Task: estimate the harmonic transition-state theory on r2SCAN+rVV10//rev-vdW-DF2 result for the surface reaction CH$_{3}$CH(CH$_{3}$)OH* → CH$_{3}$CH(CH$_{2}$)OH* + H* over Mo(110) in the presence of 2.3 adsorbed acac groups per nm² (1.75 nm² cell, acac: acetylacetonate) (remark: the same calculation in rev-vdW-DF2 missed its lab check on clean surfaces' barriers; the layer has a lower arrangement that the search missed; any barrier to entering the layer is left out; may be too fast, as any rise to the separated fragments isn't counted).
Answer: log10 of the reactive sticking coefficient at 300 °C, neglecting site blocking by the layer -3.4